With r2SCAN+rVV10, we obtain for an orthorhombic Sn₃TeS₅(110) slab [I2₁2₁2₁, no. 24] a surface energy γ of 0.4 J m-2.
With DFT-r2SCAN, we obtain for an orthorhombic sodium lanthanum rhodium oxide NaLaRh₂O₆(011) slab [Pmn2₁, no. 31] a surface energy γ of 1.2 J m-2.
Calculations on the (0001) surface of BaMgPd2O6 [P-31m] with DFT-r2SCAN yield a surface energy γ of 0.7 J m-2.
Calculations on a tetragonal LiLuMg₁₈Se₁₆S₄(201) slab [P4/mmm, no. 123] with r2SCAN+rVV10 yield a surface energy γ of 0.6 J m-2.
Calculations on the (210) surface of NbB12 [Fm-3m] with DFT-r2SCAN yield a surface energy γ of 2.3 J m-2.
With r2SCAN+rVV10, we obtain for a monoclinic Cs₄Te₃S₃(010) slab [P2₁, no. 4] a surface energy γ of 0.2 J m-2.
With DFT-r2SCAN, we obtain for a monoclinic TiTaO₃N(11-1) slab [P2₁, no. 4] a surface energy γ of 1.3 J m-2.
With DFT-r2SCAN, we obtain for an orthorhombic intermetallic TaPt₂(101) slab [Immm, no. 71] a surface energy γ of 2.0 J m-2.
With DFT-r2SCAN, we obtain for a triclinic CuGaGeSiAsP₃(01-1) slab [P1, no. 1] a surface energy γ of 0.9 J m-2.
With DFT-r2SCAN, we obtain for a tetragonal potassium zinc tin germanide K₄Zn₂Sn₁₂Ge₉(101) slab [P4₂/mmc, no. 131] (remark: may be polar) a surface energy γ of 0.6 J m-2.
Calculations on a rhombohedral Y₂ThSi₁₂O₄(10-17) slab [R-3m, no. 166] with DFT-r2SCAN yield a surface energy γ of 1.4 J m-2.
Calculations on the (501) surface of MgGa3GeN5 [C2221] with DFT-r2SCAN yield a surface energy γ of 2.0 J m-2.
With DFT-r2SCAN, we obtain for the (111) surface of Sn4GeSi3 [P-43m] (remark: may be polar) a surface energy γ of 1.0 J m-2.
With DFT-r2SCAN, we obtain for a cubic rubidium tin oxide Rb₂Sn₂O₃(110) slab [I2₁3, no. 199] (remark: may be polar) a surface energy γ of 0.5 J m-2.
With DFT-r2SCAN, we obtain for a cubic KTaSb₂O₆(210) slab [Pa-3, no. 205] a surface energy γ of 0.8 J m-2.
Calculations on the (111) surface of MnNi7 [Fm-3m] with DFT-r2SCAN yield a surface energy γ of 2.1 J m-2.
With r2SCAN+rVV10, we obtain for a monoclinic indium aluminum arsenide InAl₄As₅(301) slab [P2₁, no. 4] a surface energy γ of 0.8 J m-2.
Calculations on a tetragonal lanthanum bismuth sulfide LaBiS(101) slab [P4/nmm, no. 129] with DFT-r2SCAN yield a surface energy γ of 0.5 J m-2.
Calculations on an orthorhombic intermetallic MnRuSn(010) slab [Cmcm, no. 63] with DFT-r2SCAN yield a surface energy γ of 1.2 J m-2.
Calculations on a rhombohedral CaScTa₂O₃N₃(10-11) slab [R3, no. 146] with DFT-r2SCAN yield a surface energy γ of 1.7 J m-2.
Calculations on the (0001) surface of Pt2Ga2Al [P-3m1] with DFT-r2SCAN yield a surface energy γ of 1.3 J m-2.
With DFT-r2SCAN, we obtain for a rhombohedral NaIO₃(20-25) slab [R3c, no. 161] (remark: perhaps lowered by a distortion) a surface energy γ of 0.4 J m-2.
With DFT-r2SCAN, we obtain for a tetragonal Ag₂MgGeS₄(101) slab [I-4, no. 82] a surface energy γ of 0.5 J m-2.
With DFT-r2SCAN, we obtain for the (0001) surface of Na6LaSb3 [R-3m] (remark: may be polar) a surface energy γ of 0.4 J m-2.